α-cristobalite SiO2(101) with 4.9 single silanols per nm², etch step (*O)3SiF + H2O(g) + H2O(g) → (*O)2SiF(OH) + *OH + H2O(g) (H2O breaking the Si-O back bond, with a second H2O as the proton's relay), 1.63 nm² cell
functional: HSE06-D3(BJ)//r2SCAN+rVV10 with a ωB97M-V cluster correction
remark: not checked against measurements; a better way to the gas may need less
E_des of the gaseous product: 0.44 eV

amorphous InGaZnO4 (cooled at 3 K/ps), In atom (bonded to 4 O and 1 H; to 5 O without the defect; 2.06 Å from the defect) at an O vacancy holding one H (charge +1; as H on metal; the missing O was bonded to 1 In, 1 Ga and 2 Zn; nearest metals Zn at 1.8 Å, In at 2.2 Å, Zn at 2.3 Å, Zn at 3.0 Å and Ga at 3.1 Å)
functional: LAK on r2SCAN geometries
remark: such values missed their lab check, which had only other elements; a learned potential made the glass
C_Q(¹¹⁵In): -201 MHz